Calculated properties

Q: What does Boltzmann equation in PET-MAD, on a structure that the potential relaxed and DFT didn't give for sodium iodate (Pnma) (temperature: 300)?
A: The average phonon thermal conductivity at 300 K from Boltzmann transport with an ML potential is 1.82 W m-1 K-1, the largest eigenvalue of the κl tensor at 300 K (MLIP + BTE) is 1.92 W m-1 K-1, the lattice thermal conductivity along the least conductive direction at 300 K (BTE, machine-learned potential) is 1.76 W m-1 K-1, the ratio of κL along the most conductive direction to that along the least conductive at 300 K (Boltzmann transport, ML interatomic potential) is 1.09, the average isotopically pure lattice thermal conductivity at 300 K (BTE, machine-learning potential) is 1.83 W m-1 K-1 and the mean frequency-normalised phonon linewidth at 300 K from MLIP-based Boltzmann transport is 3.5 %.

Task: estimate the Boltzmann equation in PET-MAD (on a structure that the potential relaxed and DFT didn't) result for NaBaP (P6̄2m) (temperature: 300).
Answer: average phonon thermal conductivity at 300 K from Boltzmann transport with an ML potential 2.10 W m-1 K-1, largest eigenvalue of the κl tensor at 300 K (MLIP + BTE) 2.60 W m-1 K-1, lattice thermal conductivity along the least conductive direction at 300 K (BTE, machine-learned potential) 1.80 W m-1 K-1, ratio of κL along the most conductive direction to that along the least conductive at 300 K (Boltzmann transport, ML interatomic potential) 1.45, average isotopically pure lattice thermal conductivity at 300 K (BTE, machine-learning potential) 2.10 W m-1 K-1 and mean frequency-normalised phonon linewidth at 300 K from MLIP-based Boltzmann transport 2.5 %